DFT results

- non-crystalline InGaZnO4, O atom (bonded to 1 In, 2 Ga and 1 Zn; 2.70 Å from the defect) at interstitial H (charge -1; as H on metal; nearest metals Ga at 1.6 Å, In at 2.5 Å, In at 2.8 Å, In at 3.1 Å and Ga at 3.2 Å): LAK on r²SCAN geometries (remark: such values missed their lab check; a learned potential made the glass; usually not the lowest form at this charge; the sign means little, as η is near 1) C_Q (e²qQ/h) of ¹⁷O -1.76 MHz
- amorphous indium gallium zinc oxide with an atomic ratio of In:Ga:Zn = 2:1:1, O atom (bonded to 3 In and 1 Ga at 1.92 to 2.47 Å), pristine structure from quench run 7: LAK on r²SCAN geometries (remark: such values missed their lab check; a learned potential made the glass) C_Q (e²qQ/h) of ¹⁷O -2.43 MHz
- amorphous indium gallium zinc oxide with an atomic ratio of In:Ga:Zn = 4:1:1, O atom (bonded to 2 In and 2 Ga; 3.10 Å from the defect) at interstitial H (charge -1; as a hydroxyl; nearest metals In at 2.4 Å, In at 2.5 Å, In at 2.8 Å, In at 2.9 Å and In at 2.9 Å): HSE06 on r²SCAN geometries (remark: such values missed their lab check; a learned potential made the glass; it may ionize in a larger cell; metals trap two of the electrons, and in HSE06 such forms are almost never as stable as charge +1; includes a lasting rearrangement of the glass) C_Q (e²qQ/h) of ¹⁷O -1.75 MHz